Rb2CaH4 (I4/mmm) by DFT (LDA) => calculated band gap 2.9 eV